Crystal & Space group & Method & Result \\
\hline
lithium samarium yttrium selenide (Li₄Sm₃YSe₈) & R-3m, No. 166 & r2SCAN & hole mass (in the ab plane) 1.9 m_e; hole mass (along c) 0.34 m_e \\
InSiTe₃ & C2/m, No. 12 & r2SCAN+rVV10 & hole mass (at 3° from a) 0.41 m_e; hole mass (along b) 0.45 m_e; hole mass (at 3° from the normal to the ab plane) 1.9 m_e \\
AcAgCr2O8 & P-3m1 & r2SCAN & hole mass (in the ab plane) 4.6 m_e; hole mass (along c) 11 m_e \\
cesium cerium sulfide (CsCeS₂) & P6₃/mmc, No. 194 & r2SCAN+rVV10 & hole mass (in the ab plane) 24 m_e \\
Lu(OH)₂Br & Pnma, No. 62 & r2SCAN+rVV10 & hole mass (along c) 1.1 m_e; hole mass (along b) 3.0 m_e; hole mass (along a) 9.7 m_e \\
lithium yttrium tungstate & P2/c, No. 13 & r2SCAN & hole mass (along b) 2.5 m_e; hole mass (at 11° from [10−1]) 3.0 m_e; hole mass (at 31° from the normal to the bc plane) 8.5 m_e \\
MnH₂I₂ & C2/m, No. 12 & r2SCAN+U+rVV10 & hole mass (along a) 1.3 m_e; hole mass (along b) 1.3 m_e \\
C₆H₁₆N₂O₆ & P2₁, No. 4 & r2SCAN+rVV10 & hole mass (at 3° from c) 3.4 m_e \\
potassium thallium indium iodide (KTl₃In₂I₆) & C2/m, No. 12 & r2SCAN+rVV10 & hole mass (at 15° from c) 0.42 m_e; hole mass (at 15° from the normal to the bc plane) 0.59 m_e; hole mass (along b) 0.76 m_e \\
C₁₁H₁₀Cu₂I₂N₂S & P-1, No. 2 & r2SCAN+rVV10 & hole mass (at 8° from c) 7.4 m_e; hole mass (at 11° from b) 12 m_e; hole mass (at 3° from the normal to the bc plane) 26 m_e \\
C₉H₁₁ClN₆O₂ & P2₁, No. 4 & r2SCAN+rVV10 & hole mass (along b) 5.8 m_e \\
scandium vanadate & P2₁/c, No. 14 & r2SCAN & hole mass (at 2° from c) 1.7 m_e; hole mass (along b) 1.9 m_e; hole mass (at 2° from the normal to the bc plane) 4.7 m_e \\
C₁₃H₂₂O₅ & P-1, No. 2 & r2SCAN+rVV10 & hole mass (at 11° from [10−1]) 6.5 m_e; hole mass (at 9° from [101]) 19 m_e \\
lithium dysprosium holmium selenide (Li₃Dy₂HoSe₆) & C2/m, No. 12 & r2SCAN & hole mass (normal to the ab plane) 0.35 m_e; hole mass (along a) 1.8 m_e; hole mass (along b) 1.8 m_e \\
Ac2AsH2I & P-3m1 & r2SCAN & hole mass (in the ab plane) 0.35 m_e \\
olivine-type Ca₂SiSe₄ & - & r2SCAN+rVV10 & hole mass (along b) 0.84 m_e; hole mass (along c) 1.3 m_e; hole mass (along a) 21 m_e \\
V₃O₅F & P2/m, No. 10 & r2SCAN+U & hole mass (along b) 3.1 m_e; hole mass (at 17° from [101]) 3.4 m_e; hole mass (at 33° from a) 12 m_e \\
barium lanthanum oxide (Ba₂La₂O₅) & Pnma, No. 62 & r2SCAN & hole mass (along c) 0.82 m_e; hole mass (along a) 0.84 m_e \\
KAl9O14 & P21/c & r2SCAN & hole mass (along b) 3.4 m_e; hole mass (at 2° from c) 4.5 m_e \\
thallium actinium uranium sulfide (TlAc₂US₆) & R3, No. 146 & r2SCAN+rVV10 & hole mass (in the ab plane) 1.4 m_e; hole mass (along c) 3.6 m_e \\
magnesium rhodium osmium oxide (MgRhOsO₆) & P4₂nm, No. 102 & r2SCAN & hole mass (in the ab plane) 3.0 m_e; hole mass (along c) 2.9 m_e \\
Tl₂Y₂Te₃S & P3m1, No. 156 & r2SCAN+rVV10 & hole mass (in the ab plane) 0.39 m_e; hole mass (along c) 0.18 m_e \\
strontium aluminum arsenide (Sr₃Al₂As₄) & C2/c, No. 15 & r2SCAN+rVV10 & hole mass (at 3° from the normal to the ab plane) 0.18 m_e; hole mass (along b) 0.80 m_e; hole mass (at 3° from a) 1.1 m_e \\
MgCl₂·2H₂O & C2/m, No. 12 & r2SCAN+rVV10 & hole mass (at 31° from a) 0.85 m_e; hole mass (at 31° from the normal to the ab plane) 2.8 m_e; hole mass (along b) 14 m_e \\
C14H16F2O2 & P-1 & r2SCAN+rVV10 & hole mass (at 13° from [1−10]) 2.8 m_e; hole mass (at 16° from a) 21 m_e \\
C₈H₁₂O₄ & P-1, No. 2 & r2SCAN+rVV10 & hole mass (at 5° from [101]) 1.9 m_e; hole mass (at 17° from [11−1]) 2.2 m_e; hole mass (at 12° from [1−1−1]) 16 m_e \\
VICl & C2/m, No. 12 & r2SCAN+U+rVV10 & hole mass (along b) 6.0 m_e; hole mass (at 2° from the normal to the bc plane) 13 m_e; hole mass (at 2° from c) 30 m_e \\
C20H10Cl2N2O2 & P-1 & r2SCAN+rVV10 & hole mass (at 3° from [1−10]) 6.5 m_e; hole mass (at 21° from [110]) 17 m_e \\
NASICON-type magnesium titanium phosphate & - & r2SCAN & hole mass (in the ab plane) 1.5 m_e; hole mass (along c) 20 m_e \\
potassium beryllium vanadium telluride (KBeVTe₃) & P2₁/m, No. 11 & r2SCAN+rVV10 & hole mass (along [101]) 0.17 m_e; hole mass (along b) 1.0 m_e; hole mass (at 2° from [10−1]) 16 m_e \\
KV3O7 & C2/m & r2SCAN+U & hole mass (along b) 2.3 m_e; hole mass (along a) 35 m_e \\
PrYNBr₃ & C2/m, No. 12 & r2SCAN+rVV10 & hole mass (along b) 0.83 m_e \\